Computed values

Task: estimate the r2SCAN+SOC result for a neutral Ir-site vacancy (site 3 of 4) in ZrTa2Ir9 intermetallic (P4/mmm, no. 123) (periodic cell with 24 atoms).
Answer: density of states N(E) averaged over approximately EF ± 0.4 eV 0.569 states/eV per atom

Task: estimate the r2SCAN result for Ge substituting for Si (site 3 of 9) in SnSi3 (P3m1) (1 in 27).
Answer: density of states N(E) averaged over approximately EF ± 0.4 eV 0.098 states/eV per atom

Q: What does r2SCAN give for an In-on-Sn substitution (site 2 of 2) in ZrNbSn2S8 (zirconium niobium tin sulfide) (Pm, no. 6) (1/8 substitution)?
A: The density of states N(E) averaged over approximately EF ± 0.4 eV is 0.194 states/eV per atom.

Task: estimate the r2SCAN+SOC result for a neutral Sc interstitial in Sc2ZrGaN (P4/mmm) (40-atom cell).
Answer: density of states N(E) averaged over approximately EF ± 0.4 eV 0.558 states/eV per atom

Task: estimate the LDA result for niobium dicarbide (P63/mmc, no. 194).
Answer: density of states N(E) averaged over approximately EF ± 0.4 eV 0.380 states/eV per atom

Q: What does PBEsol give for a B-on-N substitution (site 1 of 3) in Nb3WCN3 (P3m1, no. 156) (1/12 substitution)?
A: The density of states N(E) averaged over approximately EF ± 0.4 eV is 0.254 states/eV per atom.

Task: estimate the HSE06 result for a neutral Ba-site vacancy in BaZnIn intermetallic (C2/m, no. 12) (periodic cell with 24 atoms).
Answer: density of states N(E) averaged over approximately EF ± 0.4 eV 0.566 states/eV per atom

Q: What does HISS give for VMoN2 (vanadium molybdenum nitride) (P-6m2, no. 187)?
A: The density of states N(E) averaged over approximately EF ± 0.4 eV is 0.371 states/eV per atom.